Computed values

Formula, Symmetry, Functional, Result
SnIn2ZnO6, "R3, rhombohedral", DD-r2SCANH with spin-orbit coupling, lowest direct band-to-band transition energy minus band gap in DD-r2SCANH 0.03 eV
MnPaSi2 (001) surface, "Pnma, orthorhombic", r2SCAN+rVV10, WF 4.1 eV